First-principles data

Compound	Space group	System	Method	Result
tetragonal MnCrAsF	P4/nmm	-	r²SCAN+rVV10	density 5.85 g/cm³; energy above competing phases 106 meV/atom; cohesive energy 4.00 eV/atom; states at Fermi level 0.27 per eV per atom
tetragonal Sn2InRh4Co2Ti2Li	I4/mmm	double counting: fixed, bands: pbesol, kelvin: 600	PBEsol+DMFT at 600 K with a fixed double counting	magnetic ions' share of the states at the poorer edge of the gap by DMFT, taken as 0 if there is no gap or a wide band sets it 0.00 %
orthorhombic Ba3SnO5 (barium tin oxide)	Immm	without spin polarization	r²SCAN	volume 17.7 Å³/atom
monoclinic NiBi6Ca5O12Cl6	Pm	-	r²SCAN	bulk modulus 38 GPa
orthorhombic SrCuTiS3 (strontium copper titanium sulfide)	Cmcm	-	r²SCAN	calculated band gap 0.41 eV
rhombohedral Ba3In4O9 (barium indium oxide)	R32	-	r²SCAN	electronic permittivity by r2SCAN 4.31
monoclinic TiIr2O7 (titanium iridium oxide)	C2/m	-	r²SCAN+rVV10	volume 10.9 Å³/atom
CuAl2-type Cr2B	-	-	r²SCAN	shear modulus 205 GPa; Young's modulus 506 GPa
orthorhombic SrTeF6	Fdd2	-	r²SCAN	formation energy -2.99 eV/atom
monoclinic LaGa3O6 (lanthanum gallium oxide)	C2/c	-	r²SCAN+rVV10	formation energy -2.57 eV/atom
tetragonal BPS4	I-4	-	r²SCAN	bulk modulus 42 GPa
trigonal Ti4Mn4Al intermetallic	P3m1	-	r²SCAN	bulk modulus 80 GPa
triclinic Sc2Sr2B4O11	P-1	-	HSE06	calculated least direct gap 5.97 eV
LiAgFe2Te4	I-4	(100) surface	r²SCAN+rVV10	surface energy 0.50 J/m2
monoclinic W3O8I2	C2/c	-	r²SCANh	volume 18.4 Å³/atom
Sr2CrOsO6	P21/m	-	r²SCAN+U	formation energy -2.45 eV/atom
cubic TiVN2 (titanium vanadium nitride)	Fd-3m	-	r²SCAN	largest atomic moment 1.40 μB; magnetisation 0.00 T; size of the spin polarisation at Fermi level 0.00 %; lead of parallel spins over the best other order -156.9 meV per magnetic atom
orthorhombic ZnThO3 (zinc thorium oxide)	Pnma	-	HSE06	calculated band gap 5.08 eV
trigonal HfZrSnO6 (hafnium zirconium tin oxide)	P-31c	-	r²SCAN+rVV10	formation energy -3.06 eV/atom
cubic Sc2PtAl intermetallic	Fm-3m	(311) face	r²SCAN	work function 3.40 eV
orthorhombic La2GaP3 (lanthanum gallium phosphide)	Pnma	without spin polarization	r²SCAN+rVV10	density 5.25 g/cm³; cohesive energy 5.03 eV/atom; states at Fermi level 0.026 per eV per atom
monoclinic V2Pd4Au intermetallic	C2/m	-	r²SCAN	density 11.52 g/cm³; energy above competing phases 28 meV/atom; cohesive energy 4.43 eV/atom; states at Fermi level 0.71 per eV per atom
monoclinic Zn3NiS5 (zinc nickel sulfide)	P2_1	-	r²SCAN+rVV10	magnetic moment 0.00 μB/atom
Ti6O	P-31m	-	PBEsol+DMFT at 600 K with a fixed double counting	magnetic ions' share of the states at the poorer edge of the gap by DMFT, taken as 0 if there is no gap or a wide band sets it 0.00 %